LiAuGe2 (P-6m2, no. 187) / DFT-LDA / heat of formation: 0.57 eV atom⁻¹
K2MgGeSeS3 (Cm, no. 8) / MS-B86bl / heat of formation: -1.03 eV atom⁻¹
InGa6P7 (I-4m2) / r²SCAN / heat of formation: -0.49 eV atom⁻¹
Al4TiO8 (C2/m) / GGA-PBEsol / heat of formation: -3.07 eV atom⁻¹